Simulation summary

| formula | space group | system | functional | theoretical maximum gap around the Fermi energy [eV] | theoretical gap between the highest occupied and lowest unoccupied levels [eV] |
|---|---|---|---|---|---|
| TlHfSe2Cl | #11 | P_Se (3-fold site), 1/16 substitution | mTASK | 1.823 | 0.000 |
| Na2GeS3 | #14 | Ga_Ge, with 25% gallium | PBEsol+D3(BJ) | 2.368 | 0.000 |
| Bi2Si3O9 | #176 | Lu_Bi, 1/4 substitution | CAM-B3LYP | 7.995 | 7.995 |
| Fr2ZnTe2 | #15 | - | HSE06 hybrid DFT | 2.492 | 2.492 |